DFT results

According to GGA-PBEsol, La1 O6 Ru1 Ti2 in Cm, No. 8 has a ⟨dNN⟩ (Ru site, 2-fold coordination) of 2.254 angstrom.